Calculated properties

crystal  case  theory  remark  result
fourth transition state in the aqueous cleavage of the Si-Si bond of SiH(OSiH3)2-SiH3 (a cluster model of silicon's native oxide) by F⁻  3 further explicit waters, etchant at 1 mol/L, associative path; at this point: H transfer  B3LYP-D4/C-PCM  -  length of the Si–Si bond to the leaving group 4.202 Å; abs(ν_imag) 484 1/cm
H at an interstitial site in amorphous In-Ga-Zn oxide (In:Ga:Zn = 2:1:3 at. ratio)  mean value over the sites  HSE06 (relaxed in HSE06) + transition-state theory with r²SCAN prefactors  a learned potential made the glass; not checked against measurements; in r2SCAN it would probably ionise first at some sites  log10(rate/s⁻¹) at T = 100 °C, metal-bound H hopping to another metal by the lowest-barrier path, charge -1 3.0; log10(rate/s⁻¹) at T = 250 °C, metal-bound H hopping to another metal by the lowest-barrier path, charge -1 6.0; log10(rate/s⁻¹) at T = 400 °C, metal-bound H hopping to another metal by the lowest-barrier path, charge -1 7.6
Ne–Ba pair (neutral atoms, isolated)  b = 0 trajectory on the lowest electronic state found, as a function of relative translational energy  scalar-relativistic CCSD(T)  not checked against measurements  minimum internuclear distance at a collision energy of 1000 eV 0.511 Å
antipolar orthorhombic (Pbca) HfO2 with Ce on 6.25% of the cation sites  clamped to the polar phase's (111) plane at -3% biaxial strain, in its own lowest orientation, one quasi-random Hf30Ce2O64 cell  r²SCAN+rVV10  -  cell volume per cation 32.28 Å^3; mean biaxial stress (tension positive) -13.4 GPa
t-ZrO2:Al (P42/nmc) with 6.25% Al on the cation sublattice and 1.56% charge-compensating V_O on the O sublattice  -2% biaxial strain relative to the polar phase's (001) plane, lowest-energy orientation for this phase, one Zr30Al2O63 SQS cell  DFT-r2SCAN  not checked against measurements  mean optical dielectric constant 4.96
the gas-phase dissociative ionization e⁻ + TaH2 → TaH + H⁺ + 2 e⁻  -  ωB97M-V//ωB97X-D3(BJ)  not checked against measurements; a ground state's spin is unsure  thermochemical onset at 0 K 16.17 eV
the aqueous cleavage of the Si-Si bond of SiH2F-SiH3 (a cluster model of silicon) by OH⁻  3 further explicit waters, etchant at 1 mol/L, associative path  DLPNO-CCSD(T)/CBS//B3LYP-D4 plus ωB97M-V/SMD solvation  this method missed its lab check; in ωB97M-V/SMD it lies below a neighboring minimum, so is no barrier from that side  Gibbs energy ΔG of transition state 3 (hydrogen transfer step) with respect to infinitely separated reactants at 25 °C -7.3 kJ/mol
a-InGaZnO4 functionalized with OH at 6.9 groups/nm²  surface O atom (bonded to H and Zn, and to Si of the adsorbate; donating an H bond to O; 0.1 Å above the adsorbate-free surface's top heavy atom) beside reacted SiH2I2 (split into SiH2 (on O), I (on Zn) and I (on In)), 0.86 nm⁻² coverage  PBEsol ΔSCF on r²SCAN+rVV10 geometries  its lab check passed, but had no case like this; one small patch, and a learned potential made the glass; the surface is metastable, as it has a lower form; other products may be lower  O 1s XPS peak position on a binding-energy scale zeroed at the adsorbate-free surface's vacuum level and calibrated with one measured line 536.76 eV; XPS chemical shift of O 1s from the substrate component 2.11 eV